DFT results

DFT (PBEsol) run on RhCuAg2 [Cmmm] finished: average distance d_avg from Ag to the 12 nearest atoms = 2.741 Å